## Pt$_3$Ni [Pmmm], Co$_\text{Ni}$ center, 1 in 8
BEEF-vdW results
density of electronic states g(E) within roughly 0.4 eV on either side of the Fermi level: 1.429 states/eV per atom
spin polarization ratio near the Fermi energy: -25.85 %
total spin moment m$_s$ of the cell: 14.15 μB
largest atomic spin magnetic moment: 1.987 μB

## Ta5As2P3 [P-6m2], neutral P vacancy (site 2 of 2), 30-atom cell
r2SCAN+SOC results
density of electronic states g(E) within roughly 0.4 eV on either side of the Fermi level: 0.285 states/eV per atom

## CaPt$_2$B$_2$C [I4/mmm]
DFT-LDA results
density of electronic states g(E) within roughly 0.4 eV on either side of the Fermi level: 0.172 states/eV per atom

## L21 Co$_2$FeAl, Cu$_\text{Co}$ center, 1 in 16
GGA-PBEsol results
density of electronic states g(E) within roughly 0.4 eV on either side of the Fermi level: 0.489 states/eV per atom
spin polarization ratio near the Fermi energy: -10.65 %
total spin moment m$_s$ of the cell: 37.96 μB
largest atomic spin magnetic moment: 2.730 μB

## Zr$_2$AuAg [I4/mmm], Cd$_\text{Ag}$ center, 1 in 8
HISS results
density of electronic states g(E) within roughly 0.4 eV on either side of the Fermi level: 0.868 states/eV per atom

## Ba5LaO6 [C2/m], neutral He interstitial, 36-atom cell
GGA-PBEsol results
density of electronic states g(E) within roughly 0.4 eV on either side of the Fermi level: 0.189 states/eV per atom

## LaZnAl [Imm2]
HSE results
remark: doubtful: the average over energy may be far from the value at the Fermi level itself, and can even change the other way
density of electronic states g(E) within roughly 0.4 eV on either side of the Fermi level: 0.424 states/eV per atom

## BaCu$_2$InS$_4$ [I-42m]
r²SCAN results
density of electronic states g(E) within roughly 0.4 eV on either side of the Fermi level: 0.342 states/eV per atom

## Sr$_4$Ti$_4$O$_{11}$ [Pmm2], neutral V$_\text{O}$ center (site 5 of 5), 38-atom cell
r²SCAN results
density of electronic states g(E) within roughly 0.4 eV on either side of the Fermi level: 0.275 states/eV per atom
spin polarization ratio near the Fermi energy: 30.58 %
largest atomic spin magnetic moment: 0.407 μB

## Zr$_3$Ag$_3$S$_8$ [R-3m]
GGA-PBEsol results
density of electronic states g(E) within roughly 0.4 eV on either side of the Fermi level: 0.278 states/eV per atom

## YPd$_8$Cu$_4$ [C2/m], neutral V$_\text{Pd}$ center (14-fold site), 26-atom cell
HSE results
density of electronic states g(E) within roughly 0.4 eV on either side of the Fermi level: 0.334 states/eV per atom

## TiPd$_7$ [C2/m], Cd$_\text{Pd}$ center (next to 12 Pd), 1 in 28
r²SCAN results
density of electronic states g(E) within roughly 0.4 eV on either side of the Fermi level: 0.751 states/eV per atom

## Nb$_5$Se$_4$ [I4/m], Sn$_\text{Nb}$ center (12-fold site), 1 in 15
GFN1-xTB (tight binding) results
density of electronic states g(E) within roughly 0.4 eV on either side of the Fermi level: 1.378 states/eV per atom

## HfPdGe [P31m], Ga$_\text{Ge}$ center (next to 6 Hf and 3 Pd), 1 in 9
optPBE-vdW results
density of electronic states g(E) within roughly 0.4 eV on either side of the Fermi level: 0.468 states/eV per atom

## La$_{13}$Zn$_2$ [P-1]
BLYP results
density of electronic states g(E) within roughly 0.4 eV on either side of the Fermi level: 1.472 states/eV per atom

## CaIr$_2$SiGe [P4/nmm]
r2SCAN+D3(BJ)-ATM results
density of electronic states g(E) within roughly 0.4 eV on either side of the Fermi level: 0.409 states/eV per atom